{"compound": "amorphous In-Ga-Zn oxide (In:Ga:Zn = 3:1:2)", "system": "O atom (neighbours In at 2.04 Å (which has 6 O), In at 2.08 Å (6 O), In at 2.19 Å (6 O)), defect-free, quenched sample 7, 1 eV broadening, energy scale calibrated to ZnO's measured peak", "method": "r2SCAN with half a core hole", "remark": "such values missed their lab check; a learned potential made the glass", "onset energy of the oxygen K-edge NEXAFS spectrum at the 0.25 Mb level [eV]": 531.31, "center of mass of the O K-edge XAS spectrum between 528 and 548 eV [eV]": 538.35, "oxygen K-edge absorption peak energy (1st of 2 peaks) [eV]": 533.7, "absorption peak position E_peak at the O K edge (peak 2 of 2) [eV]": 537.3}
{"compound": "AlN", "system": "Mn_Al center, charge +1, spin 3/2, about Cs symmetry", "method": "r2SCAN on HSE06 geometries", "sum of Al atomic spin populations [electrons]": 0.10, "sum of Mn atomic spin populations [electrons]": 2.84, "sum of N atomic spin populations [electrons]": 0.05}